{"formula": "3C-SiC", "sg": "F-43m", "case": "+3.6% shear strain between [001] and [110]", "expt.": "unstrained SiC (3C, F-43m): hole mass 0.45 m_e", "xc": "PBE+D4", "m_h* (harmonic average over directions) [m_0]": 0.527, "strain energy [meV per atom]": 10.56, "σ_shear [GPa]": 9.142}
{"formula": "ordered Sn₀.₅Ge₀.₁Si₀.₄", "sg": "#160", "xc": "DFT-PBEsol", "remark": "without LO-TO splitting", "ω_max(Γ) [cm⁻¹]": 371}